Computed values

Formula  Space group  Functional  Longest distance from W to its first shell of neighbours [Å]
ordered W₀.₅Mo₀.₅SeTe  Imm2  PBE+D3(BJ)  2.723